Task: estimate the r²SCAN+rVV10 result for an m-HfO₂ (001) slab in vacuum (P21/c, 2 cation layers) (bare) (remark: not checked against measurements; it may have no barrier to the lower form; only metastable; the k-mesh can miss a band edge).
Answer: electron affinity χ referenced to the bulk CBM on the side with the higher vacuum level 2.88 eV and electron affinity (EA) based on the bulk conduction band edge, on the side where the vacuum level is lower 2.86 eV